Computed values

Task: estimate the rev-vdW-DF2 result for Rh(acac)(cod) adsorbed on Rh(111) precovered with 15.9 Zn per nm² (1.57 nm² cell, acac: acetylacetonate, cod: 1,5-cyclooctadiene) (remark: this method missed its lab check on clean surfaces).
Answer: adsorption energy (negative if bound) -0.83 eV

Task: estimate the r2SCAN+rVV10//rev-vdW-DF2 result for H2O on CH3/Ru(0001) at a precoverage of 6.9 CH3/nm² (1.02 nm² cell) (remark: the same calculation in rev-vdW-DF2 missed its lab check on clean surfaces).
Answer: adsorption energy (negative if bound) -0.49 eV and change in adsorption energy from the clean surface (positive if weaker) 0.26 eV

Task: estimate the rev-vdW-DF2 result for MoCl4 on H/Mo(321) at an H precoverage of 10.8 atoms/nm² (1.11 nm² cell) (remark: this method missed its lab check on clean surfaces; an adsorbed state may be short-lived; it may split as it lands).
Answer: adsorption energy (negative if bound) -4.81 eV and change in adsorption energy from the clean surface (positive if weaker) 1.15 eV

Task: estimate the rev-vdW-DF2 result for O2(ads) on Ir(211) (1.6 CH3C5H4/nm² preadsorbed) (1.82 nm² cell) (remark: this method missed its lab check on clean surfaces; an adsorbed state may be short-lived).
Answer: adsorption energy (negative if bound) -2.66 eV